Crystal & Case & Method & Remark & Result \\
\hline
pair of neutral He and Ti atoms in vacuum & lowest-energy state found, zero impact parameter, as a function of c.m. collision energy & scalar-relativistic PBE0 & not checked against measurements & classical turning point at 1000 eV 0.210 Å; classical turning point at 3000 eV 0.1082 Å \\
amorphous MoO3 with 4.1 OH per nm² (a model of molybdenum's native oxide) versus amorphous SiO2 with 4.1 OH per nm² & initial uptake of MoO2Br2 with no inhibitor, precursor at 10 Pa & transition-state theory on ωB97M-V//r2SCAN+rVV10 (no better than guessing on published processes) & r2SCAN+rVV10 missed its lab check on sticking probabilities; first steps on ideal surfaces, not a film's selectivity; one patch of a glass that a learned potential made; the limits are for a further step that takes 1 s or no time; the slab has a lower form; this approach missed its lab check on selectivity; uptake on oxidised Mo is rough & lower limit of log10 of the uptake rate on oxidized Mo over that on SiO$_2$ at 250 °C -3.7; lower limit of log10 of the uptake rate on oxidized Mo over that on SiO$_2$ at 400 °C -2.8; lower limit of log10 of the uptake rate on oxidized Mo over that on SiO$_2$ at 550 °C -2.2; upper bound on log10(r$_{ox}$-Mo/r_SiO$_2$) at 250 °C 0.9; upper bound on log10(r$_{ox}$-Mo/r_SiO$_2$) at 400 °C 0.8; upper bound on log10(r$_{ox}$-Mo/r_SiO$_2$) at 550 °C 0.7 \\